Simulation summary

* PtAu (space group Pm-3m): RPBE calculated Eg 0.00 eV [observed: Au0.5Pt0.5 (alloy): band gap 0 eV (metallic, no gap)]
* GeSi3 (space group Fmm2): DFT-HSE06 calculated Eg 0.69 eV
* strontium selenide (space group Fm-3m): DFT-PBEsol calculated Eg 1.97 eV [observed: optical gap 3.73 eV (NaCl type, 300 K, absorption edge)]
* RuW2NbO8 (space group Cmmm), under an applied pressure of 6 GPa: DFT-PBEsol calculated Eg 0.00 eV